Calculated properties

compound; space group; system; method; remark; formation energy [eV/atom]
YScCSe; P63mc; -; SOGGA; doubtful: it includes the strain energy of another functional's geometry; -1.16
In3SbTe2; Immm; -; r²SCAN; -; -0.31
Co3NiSi4Yb2; C222; -; HSE; doubtful: it includes the strain energy of another functional's geometry; -0.48
HfPdCuSi2; I-4m2; -; r2SCAN+D3(BJ)-ATM+SOC; doubtful: it includes the strain energy of another functional's geometry; -0.61
CaSr3Zn2; P4mm; -; GGA-PBEsol; -; -0.12
BiGaIr2Nb2; I-42d; -; MS0; doubtful: it includes the strain energy of another functional's geometry; -0.46
Cd2CsRb3Sn2; Pm; -; r2SCAN+rVV10; doubtful: it includes the strain energy of another functional's geometry; -0.28
AlGeTe3; P-31m; two-dimensional structure, 1 layer; r²SCAN; doubtful: it includes the strain energy of another functional's geometry; -0.29